{"compound": "gallium nitride GaN", "system": "Hg substitutional on Ga, charge state +1, S = 1, approximately Cs symmetry", "method": "DFT-HSE06", "total spin-up minus spin-down population of the Ga atoms [electrons]": -0.04, "total spin-up minus spin-down population of the Hg atoms [electrons]": 0.15, "total spin-up minus spin-down population of the N atoms [electrons]": 1.89}